DFT results

Within LDA, Cd8S5Se3 [Pm] (+1% uniaxial strain along [001]) is found to have a ΔE vs. the undeformed cell of 0.350 meV atom⁻¹ and a uniaxial stress (tension positive) of 0.510 GPa.
Within SevenNet-l3i5+D3(BJ) (machine-learned potential), calcite-type SrCO₃ [R3̄c] (uniaxial strain ∥ [11̄00]: -3%) is found to have a ΔE vs. the undeformed cell of 2.351 meV atom⁻¹ and a uniaxial stress (tension positive) of -1.665 GPa.
Within GGA-PBE, a two-dimensional (2D) nanosheet of LuLaTe₆ (ε_biax = +2.4% in plane) is found to have a ΔE vs. the undeformed cell of 14.81 meV atom⁻¹ and an average in-plane stress (tensile positive) of 3.537 N/m.
BiOBr [Pnma] (ε_biax = +2.25% in the (001) plane, all other strains zero) was studied in PET-OMat-S (machine-learned potential), where its ΔE vs. the undeformed cell equals 4.586 meV atom⁻¹ and its mean in-plane normal stress in the tension-positive convention equals 1.272 GPa.
ordered Ge₀.₃₇₅Si₀.₆₂₅ [Cmm2] (uniaxial strain ∥ [010]: -1.6%) was studied in Tersoff (force field), where its ΔE vs. the undeformed cell equals 2.359 meV atom⁻¹ and its uniaxial stress (tension positive) equals -2.261 GPa.
C14 Laves phase NbFe₂ [P6₃/mmc] (ε_biax = +2% in the (0001) plane, all other strains zero) was studied in PET-OMat-S (machine-learned potential), where its ΔE vs. the undeformed cell equals 9.124 meV atom⁻¹ and its mean in-plane normal stress in the tension-positive convention equals 5.969 GPa.
Within GGA-PBE, ordered ZnS₀.₅Se₀.₅ [P4̄m2] (-1% equibiaxial strain in (001)) is found to have a ΔE vs. the undeformed cell of 1.238 meV atom⁻¹ and a mean in-plane normal stress in the tension-positive convention of -0.841 GPa.
Within GGA-PBE, PbTe [P6₃/mmc] (-4.5% equibiaxial strain in (0001)) is found to have a ΔE vs. the undeformed cell of 24.34 meV atom⁻¹ and a mean in-plane normal stress in the tension-positive convention of -2.471 GPa.
Na6SiWO8 [P2] (+1% biaxial strain in the (100) plane) was studied in PET-OMAD-S (machine-learned potential), where its ΔE vs. the undeformed cell equals 0.949 meV atom⁻¹ and its mean in-plane normal stress in the tension-positive convention equals 1.272 GPa.
Within vdW-DF-C09, marcasite-type RuSb₂ [Pnnm] (-2.4% equibiaxial strain in (001)) is found to have a ΔE vs. the undeformed cell of 27.26 meV atom⁻¹ and a mean in-plane normal stress in the tension-positive convention of -8.737 GPa.
Within GGA-PBEsol, LiCl [P6₃mc] (shear strain of +1.5% between the [0001] and [112̄0] directions) is found to have a ΔE vs. the undeformed cell of 0.119 meV atom⁻¹ and a shear stress σs of 0.123 GPa.
Within GGA-PBEsol, PdNi₃Ge₂Si₂ [Pm] (+2.4% equibiaxial strain in (100)) (remark: doubtful) is found to have a ΔE vs. the undeformed cell of 11.07 meV atom⁻¹.